Within PET-MAD-S 1.6 (machine-learned potential), CaAgAs (11-20) (P63/mmc) (slab thickness = 4.4 Å) is found to have a surface energy γ of 0.86 J/m^2.
Within MEAM (force field), 2H-aluminium nitride (11-20) (slab thickness = 9.4 Å) is found to have a surface energy γ of 1.78 J/m^2.
HfTiGe2Si2 (100) (C2) (slab thickness = 4.4 Å) was studied in PET-OMat-S (machine-learned potential), where its surface energy γ equals 1.18 J/m^2.
Within PET-OMat-S (machine-learned potential), the (100) surface of MnP-type WP (Pnma) (5.7 Å film) is found to have a surface energy γ of 2.12 J/m^2.
Within PBEsol, the (100) surface of β-Ga2O3 (C2/m) (18.2 Å film) (remark: doubtful: it includes the strain energy of another functional's geometry) is found to have a surface energy γ of 0.67 J/m^2.
L21 Ni2MnIn (110) (slab thickness = 8.4 Å) was studied in MACE-MPA-0 (machine-learned potential), where its surface energy γ equals 1.26 J/m^2.
Within WC, MoNi4 (110) (I4/m) (slab thickness = 4.1 Å) (remark: doubtful: it includes the strain energy of another functional's geometry) is found to have a surface energy γ of 2.86 J/m^2.
The (010) surface of Sc5InN6 (Cmmm) (20.5 Å film) was studied in MACE-MPA-0 (machine-learned potential), where its surface energy γ equals 1.39 J/m^2.
Ti3Co2NiSi3 (110) (Amm2) (slab thickness = 7.0 Å) was studied in PBE, where its surface energy γ equals 2.55 J/m^2.
Within PBE, NbWMo2 (010) (Cmm2) (slab thickness = 9.1 Å) is found to have a surface energy γ of 2.78 J/m^2.
Ga4AlP5 (100) (Imm2) (slab thickness = 5.8 Å) was studied in PBE, where its surface energy γ equals 0.84 J/m^2.
The (11-20) surface of MgCdTe2 (R3m) (13.9 Å film) was studied in r2SCAN+rVV10 (remark: doubtful: it includes the strain energy of another functional's geometry), where its surface energy γ equals 0.41 J/m^2.
Within revPBE, the (0001) surface of hcp Rh (P63/mmc) (11.0 Å film) is found to have a surface energy γ of 1.92 J/m^2.
Nb2VCN2 (110) (I4/mmm) (slab thickness = 4.3 Å) was studied in PET-OMat-S (machine-learned potential), where its surface energy γ equals 1.07 J/m^2.
Within rVV10, C16 Zr2Ni (101) (I4/mcm) (slab thickness = 10.0 Å) (remark: doubtful: it includes the strain energy of another functional's geometry) is found to have a surface energy γ of 1.94 J/m^2.
Cd3ZnS2Se2 (010) (Cm) (slab thickness = 4.2 Å) was studied in LDA (remark: doubtful: it includes the strain energy of another functional's geometry), where its surface energy γ equals 0.39 J/m^2.
TaW (100) (Cmmm) (slab thickness = 4.8 Å) was studied in EAM (force field), where its surface energy γ equals 2.65 J/m^2.
TiNiSi2 (100) (Pmn21) (slab thickness = 9.5 Å) was studied in PET-MAD-S 1.6 (machine-learned potential), where its surface energy γ equals 1.61 J/m^2.
Within PBEsol, cubic dimagnesium germanide (311) (slab thickness = 17.3 Å) is found to have a surface energy γ of 1.22 J/m^2.
Within PET-OMAD-S (machine-learned potential), C49 hafnium disilicide (001) (slab thickness = 9.1 Å) is found to have a surface energy γ of 1.73 J/m^2.
Within PBEsol, Heusler MnCo2Sb (110) (Fm-3m) (slab thickness = 6.3 Å) is found to have a surface energy γ of 1.63 J/m^2.
Within revPBE, the (11-20) surface of Tl3AsSe3 (R3m) (9.7 Å film) (remark: doubtful: it includes the strain energy of another functional's geometry) is found to have a surface energy γ of 0.05 J/m^2.
Within LDA, Ti9Se2 (010) (Pbam) (slab thickness = 15.3 Å) (remark: doubtful: it includes the strain energy of another functional's geometry) is found to have a surface energy γ of 1.66 J/m^2.
Co2Cu2Al (001) (I4/mmm) (slab thickness = 14.6 Å) was studied in EAM (force field), where its surface energy γ equals 1.57 J/m^2.
Within PET-OMat-S (machine-learned potential), CoPtGeSi (100) (Pmn21) (slab thickness = 5.2 Å) is found to have a surface energy γ of 1.52 J/m^2.
Within WC, GeSiCSn (11-20) (R3m) (slab thickness = 3.7 Å) (remark: doubtful: it includes the strain energy of another functional's geometry) is found to have a surface energy γ of 0.99 J/m^2.
Within PBE, BaNiS2 (100) (P4/nmm) (slab thickness = 4.4 Å) is found to have a surface energy γ of 0.56 J/m^2.
The (100) surface of LiNiP (P4/nmm) (3.7 Å film) was studied in PBE, where its surface energy γ equals 0.84 J/m^2.
Within r2SCAN, the (110) surface of CoCuAl (F-43m) (9.7 Å film) (remark: doubtful: it includes the strain energy of another functional's geometry) is found to have a surface energy γ of 1.27 J/m^2.
The (010) surface of NaLiSb2Se4 (Cm) (8.6 Å film) was studied in LDA (remark: doubtful: it includes the strain energy of another functional's geometry), where its surface energy γ equals 0.36 J/m^2.
A (110) slab of NbP (niobium monophosphide) (I41md) (slab thickness = 3.5 Å) was studied in MACE-MPA-0+D3(BJ) (machine-learned potential), where its surface energy γ equals 2.51 J/m^2.
Within rigid-ion Morse (force field), a (100) slab of SrZrO3 (strontium zirconium oxide) (Pnma) (slab thickness = 8.8 Å) is found to have a surface energy γ of 1.87 J/m^2.